According to HSEsol, Ag3Sn3Ge2As6 [I-43m] has a calculated band gap of 1.26 eV.

According to hybrid DFT (HSE06), Ca5Fe2N4 [No. 130] has a calculated band gap of 0.94 eV.

According to hybrid DFT (HSE06), tetragonal SiS2 [No. 122] has a calculated band gap of 4.03 eV.

According to DD-r²SCANH with spin-orbit coupling, BaSi2O5 [No. 62] has a calculated band gap of 8.82 eV.

According to DFT (r2SCAN), AgCuSb2Se4 [No. 11] has a calculated band gap of 0.75 eV.

At the DFT (r2SCAN) level, Mg3VO2N2 [R-3m] shows a calculated band gap of 0.00 eV.

According to DFT (r2SCAN), Ga4OSe4 [No. 8] has a calculated band gap of 1.87 eV.

According to DFT (r2SCAN), LiAlGeSi6As2 [No. 156] has a calculated band gap of 0.10 eV.

At the DFT (r2SCAN) level, V4Mo2Si5 [No. 72] shows a calculated band gap of 0.00 eV.

According to hybrid DFT (HSE06), Ti2PoO6 [No. 5] has a calculated band gap of 3.20 eV.

According to rev-vdW-DF2, Li2MgPd2 [No. 166] has a calculated band gap of 0.00 eV.

At the DFT (r2SCAN) level, Na4Al4Ge12Si7 [I-43m] shows a calculated band gap of 0.67 eV.

According to DFT (r2SCAN), wurtzite BeO [P63mc] has a calculated band gap of 8.55 eV. Experimentally, it has a band gap of 10.6 eV.

According to DFT (r2SCAN), CrB4 [Pnnm] has a calculated band gap of 0.00 eV.

At the hybrid DFT (HSE06) level, HgI2 [No. 194] shows a calculated band gap of 1.44 eV. Measurements on HgI2 (P42/nmc) find a band gap of 2.13 eV (300 K).

According to hybrid DFT (HSE06), MgGe3Se4 [No. 160] has a calculated band gap of 0.52 eV.

At the hybrid DFT (HSE06) level, La3Ga3Al2SnO14 [P321] shows a calculated band gap of 5.54 eV.

At the hybrid DFT (HSE06) level, CaHfO3 [No. 148] shows a calculated band gap of 6.67 eV.

According to hybrid DFT (HSE06), Zn4In2As3I5 [No. 25] has a calculated band gap of 1.20 eV.

At the r²SCAN+rVV10 level, Be3PoTe2 [No. 44] shows a calculated band gap of 2.05 eV.

At the hybrid DFT (HSE06) level, BaCa6Mg3Sn2Si6O24 [No. 147] shows a calculated band gap of 5.40 eV.

At the r²SCAN+rVV10 level, InSb2Se2S2Cl [No. 12] shows a calculated band gap of 1.51 eV.

At the PBE0 level, Lu2O3 [Immm] shows a calculated band gap of 4.73 eV. When Lu2O3 (cubic, Ia-3) is measured, the band gap is 5.8 eV.

According to hybrid DFT (HSE06), YSeS [No. 14] has a calculated band gap of 1.57 eV.

At the DFT (r2SCAN) level, BaSn [Cmcm] shows a calculated band gap of 0.00 eV.

According to G0W0 with spin-orbit coupling, KYCd2Te4 [No. 164] has a calculated band gap of 2.08 eV.

According to hybrid DFT (HSE06), YScMg2B2 [No. 115] has a calculated band gap of 0.00 eV.

At the hybrid DFT (HSE06) level, Cs2NiSe16 [No. 117] shows a calculated band gap of 1.43 eV.

According to hybrid DFT (HSE06), NiGa12O19 [No. 1] has a calculated band gap of 3.36 eV.

At the r²SCAN+U level, V2SiO5 [No. 70] shows a calculated band gap of 1.42 eV.

According to hybrid DFT (HSE06), Cd2InAsS2 [No. 31] has a calculated band gap of 0.88 eV.

According to hybrid DFT (HSE06), LiTl2GaF6 [No. 225] has a calculated band gap of 5.35 eV.